Calculated properties

Q: What does PET-MAD-S 1.6+D3(BJ) (machine-learned potential) give for NaLi2AgI4 (space group I-42m) (remark: without LO-TO splitting)?
A: The ω_max(Γ) is 296 cm^-1.

Q: What does HSE12 give for Li2O (space group Fm-3m)?
A: The calculated width of the largest electronic gap close to EF is 7.147 eV and the calculated energy gap between occupied and unoccupied states is 7.147 eV.
When it is measured, the band gap is 8.0 eV (single crystal).

Task: estimate the optB86b-vdW result for the (010) surface of Al5P2As2Sb (space group Cm) (6.0 Å film) (remark: doubtful: it includes the strain energy of another functional's geometry).
Answer: surface formation energy 0.95 J/m²

Task: estimate the DFT (r2SCAN) result for tetragonal PbSnPd4Sc4 (space group P4/m).
Answer: ρ_calc 8.058 g/cm^3, average nearest-neighbour interatomic distance 2.798 Å, lattice parameter a 7.601 Å, c-axis length 3.322 Å, average distance between Sn and its 14 nearest neighbours 3.177 Å and average distance between Pb and its 14 nearest neighbours 3.230 Å

Task: estimate the hybrid DFT (HSE06) result for the (100) surface of TiRh5 (space group Cmmm) (3.8 Å film).
Answer: calculated E_gap 0.00 eV

Task: estimate the hybrid DFT (HSE06) result for a (0 0 1) slab of monazite-type strontium selenate (10.4 Å thick).
Answer: calculated lowest direct bandgap 5.821 eV

Task: estimate the hybrid DFT (HSE06) result for monoclinic Bi3Te2Se2 (space group C2/m).
Answer: bulk modulus K 26 GPa

Task: estimate the r²SCAN+D3(BJ) result for a neutral Se vacancy (site 2 of 3) in a sheet of HfSeTe (27-atom cell) (remark: doubtful).
Answer: E_vac − EF 4.51 eV